First-principles data

r²SCAN+rVV10 run on rhombohedral La2AsSe [R-3m] finished: reflectance at a wavelength of 450 nm = 28 %, reflectance at a wavelength of 550 nm = 25 %, reflectance at a wavelength of 633 nm = 17 %, reflectance at a wavelength of 650 nm = 15 %
r2SCAN run on tetragonal VFeNiGa [I-4m2] finished: reflectance at a wavelength of 450 nm = 59 %, reflectance at a wavelength of 550 nm = 56 %, reflectance at a wavelength of 633 nm = 56 %, reflectance at a wavelength of 650 nm = 56 %
r2SCAN run on Y2RhIrGa2 [Pmc21] finished: reflectance at a wavelength of 450 nm = 49 %, reflectance at a wavelength of 550 nm = 51 %, reflectance at a wavelength of 633 nm = 49 %, reflectance at a wavelength of 650 nm = 49 %
r2SCAN run on monoclinic Y6AlS5 [C2/m] finished: reflectance at a wavelength of 450 nm = 35 %, reflectance at a wavelength of 550 nm = 38 %, reflectance at a wavelength of 633 nm = 42 %, reflectance at a wavelength of 650 nm = 43 %